| Formula | Space group | Case | Theory | Remark | Result |
|---|---|---|---|---|---|
| monoclinic zirconium dioxide | P2<sub>1</sub>/c, no. 14 | complex of a chlorine dopant on an oxygen site and a lanthanum dopant on a zirconium site, S = 1/2 center of charge -1 and roughly C1 symmetry, on the O site coordinated by 3 Zr at 2.09 Å on average | PBEsol on HSE06 geometries | - | total spin population on the Cl atoms 0.01 electrons; total spin population on the La atoms 0.00 electrons; total spin population on the O atoms 0.30 electrons; total spin population on the Zr atoms 0.68 electrons |
| silicon-I | - | complex of a selenium substitutional and a chlorine interstitial, 0 charge state, S = 1/2, symmetry close to Cs | PBEsol on HSE06 geometries | probably depends on the cell's size; sensitive to the k-mesh | total spin population on the Cl atoms 0.02 electrons; total spin population on the Se atoms 0.04 electrons; total spin population on the Si atoms 0.95 electrons |